Within r²SCAN+rVV10//rev-vdW-DF2, the reaction of W(CH3)6 gas with 3 CH3OH gas to form solid tungsten, 3 HCHO(g) and 6 CH4(g) (remark: this method missed its lab check, putting depositions too far uphill) is found to have an electronic energy change of the reaction, ΔE of -3.51 eV, a Gibbs free energy of reaction at 200 °C and 1 bar partial pressure of each gas of -6.92 eV, a Gibbs free energy of reaction at 300 °C and 1 bar partial pressure of each gas of -7.54 eV and a Gibbs free energy of reaction at 400 °C and 1 bar partial pressure of each gas of -8.16 eV.

the reaction Co(tmeda)Cl2(g) + 2 AlH3(N(CH3)3)(g) → Co(s) + 2 AlCl(g) + CH3N(CH3)CHCHN(CH3)CH3(g) + 2 N(CH3)3(g) + 4 H2(g) (tmeda: tetramethylethylenediamine) was studied in r²SCAN+rVV10//rev-vdW-DF2 (remark: this method missed its lab check, putting depositions too far uphill), where its electronic energy change of the reaction, ΔE equals 4.28 eV, its Gibbs free energy of reaction at 200 °C and 1 bar partial pressure of each gas equals -0.07 eV, its Gibbs free energy of reaction at 300 °C and 1 bar partial pressure of each gas equals -0.87 eV and its Gibbs free energy of reaction at 400 °C and 1 bar partial pressure of each gas equals -1.68 eV.